Simulation summary

Calculations on La2Y3Ta2O12 in C2/m with WC (remark: doubtful: it includes the strain energy of another functional's geometry) yield an energy of mixing from La5Ta2O12 and Y5Ta2O12 in the C2/m structure of 24.86 meV/atom.